Simulation summary

LiInO2 [P4/mmm], at 15 GPa by rev-vdW-DF2 => mean atomic volume 9.5 A^3/atom
HfTiRuN3 [P3m1] by PET-OMAD-S (machine-learned potential) => mean atomic volume 10.0 A^3/atom
YIn2AlN4 [I-4m2] by PBEsol => mean atomic volume 12.1 A^3/atom
VReS2Te2 [P-6m2] by r²SCAN+D3(BJ) => mean atomic volume 21.6 A^3/atom